Simulation summary

With r²SCAN, we obtain for GaLiB2O5 in P-1 a volume of 9 Å³/atom.

Calculations on TaBa3As5 in P63/m with r²SCAN yield a volume of 28 Å³/atom.

Calculations on Fe2Li3As3O8 in Pm with r2SCAN+U yield a volume of 12 Å³/atom.

Calculations on ScLiS2 in I41/amd with GGA-PBE yield a volume of 18 Å³/atom.

With r²SCAN, we obtain for zinc metavanadate in C2 a volume of 22 Å³/atom.

Calculations on BeV2B6 in P6/mmm with r²SCAN yield a volume of 8 Å³/atom.

With r²SCAN, we obtain for ReThSi3 in I4mm a volume of 18 Å³/atom.

Calculations on strontium bromate in Fdd2 with r²SCAN yield a volume of 16 Å³/atom.